DFT results

r²SCAN+rVV10 run on amorphous SiBCN with 8% H (modelled as Si28B24N54C8H10), one Ar atom, at one cell's lowest site, centred 2.98 Å from the nearest atom of the undisturbed glass, closest contact Ar to H 2.99 Å, at rest (remark: the glass is a bond-switching model) finished: largest harmonic wavenumber of the guest species with the host immobilized = 110 cm^-1, harmonic wavenumber ν̃ of the 2nd highest guest mode in a rigid glass matrix = 50 cm^-1, 3rd highest harmonic normal-mode frequency of the gas species with the glass network fixed = 50 cm^-1
PBE0-D3(BJ)/SMD//B3LYP-D4 run on F⁻-mediated splitting of Sn(OH)3-OSn(OH)3 (SnO2 model cluster) at its Sn–O bond under aqueous conditions, 1 further explicit water, etchant at 1 mol/L, a path on which the metal first binds the new group (remark: this method missed its lab check; the metal has fewer neighbors than in many solids, so may react far more easily than its film; the metal may hold too few waters; with so few waters the separated reactants lie too high, so the etchant seems too reactive; ωB97M-V's barriers on metals are below measured ones; forms with a further bridge, which can be much lower, were left out) finished: Gibbs free energy of activation ΔG‡ at 25 °C for the greatest climb from the reactants or any previously reached minimum = 61.3 kJ/mol, log10(k_Eyring/s⁻¹) per bond at 25 °C with 1 mol/L etchant = 2.0
r²SCAN+rVV10//rev-vdW-DF2 run on Si-terminated ZrSi2(021) surface with an adsorbed NO layer (lattice constants c < a < b), periodic surface cell of 0.92 square nanometres (remark: not checked against measurements; lies above a mixture of thinner and denser layers in rev-vdW-DF2) finished: average binding energy per adsorbate at 3.3 per nm², with negative meaning bound = -2.58 eV
PBEsol (partly with r²SCAN force constants) + T-matrix run on BN [F-43m], interstitial Fe, charge +2 (remark: not checked against measurements; the defect's scattering is probably a little low; a weak resonance can come from the cell's size; from a small supercell, whose images affect the defect strongly; rough, as an atom is too loosely held to be harmonic) finished: resonant frequency of phonon–defect scattering = 2.0 THz